Computed values

formula  space group  system  functional  remark  HSE06 hybrid-functional diffusion barrier of oxygen vacancies along the easiest route [eV]
orthorhombic lanthanum scandate  Pnma  ion: O, by: vacancy, directions: 1  a search for hops corrected in HSE06 (with a learned potential, which alone relaxed some or all structures)  -  0.52
CuMgO₂  Cmme  -  HSE06 (on a learned potential's structures, which DFT didn't relax again where its forces were small, with any size correction from that potential's own relaxations, and in HSE06's lattice)  here with no correction for the supercell's size  2.00
NaBaLaWO₆  Pc  ion: O, by: vacancy, directions: 1  HSE06 (on a learned potential's structures, which DFT didn't relax again where its forces were small, with any size correction from that potential's own relaxations, and in HSE06's lattice)  -  1.28
FeTi₃TaO₁₀  Imma  ion: O, by: vacancy, directions: 1  a search for hops corrected in HSE06 (with a learned potential, which alone relaxed some or all structures)  here with no correction for the supercell's size  0.21
CaCu2O3  Pmmn  ion: O, by: vacancy, directions: 1  a search for hops corrected in HSE06 (with a learned potential, which alone relaxed some or all structures)  -  0.87
Sr2La2CoFeO8  Amm2  -  HSE06 (on a learned potential's structures, which DFT didn't relax again where its forces were small, with any size correction from that potential's own relaxations, and in HSE06's lattice)  here with no correction for the supercell's size  0.67
CuMg₅O₆  C2/m  -  HSE06 (on a learned potential's structures, which DFT didn't relax again where its forces were small, with any size correction from that potential's own relaxations, and in HSE06's lattice)  -  1.91
α-PbO2-type titanium dioxide  -  ion: O, by: vacancy, directions: 1  HSE06 (on a learned potential's structures, which DFT didn't relax again where its forces were small, with any size correction from that potential's own relaxations, and in HSE06's lattice)  here with no correction for the supercell's size  1.17
La₂FeGaO₆  P2₁/c  ion: O, by: vacancy, directions: 1  HSE06 (on a learned potential's structures, which DFT didn't relax again where its forces were small, with any size correction from that potential's own relaxations, and in HSE06's lattice)  here with no correction for the supercell's size  0.34
brannerite-type MgV2O6  C2/m  ion: O, by: vacancy, directions: 1  a search for hops corrected in HSE06 (with a learned potential, which alone relaxed some or all structures)  here with no correction for the supercell's size  1.00
LiUO₃Cl  Imma  ion: O, by: vacancy, directions: 1  a search for hops corrected in HSE06 (with a learned potential, which alone relaxed some or all structures)  -  0.12
SrNd2Co2ThO8  P4/mmm  ion: O, by: vacancy, directions: 1  HSE06 (on a learned potential's structures, which DFT didn't relax again where its forces were small, with any size correction from that potential's own relaxations, and in HSE06's lattice)  -  0.32
Y₂CdWO₇  Cmcm  ion: O, by: vacancy, directions: 1  a search for hops corrected in HSE06 (with a learned potential, which alone relaxed some or all structures)  -  1.81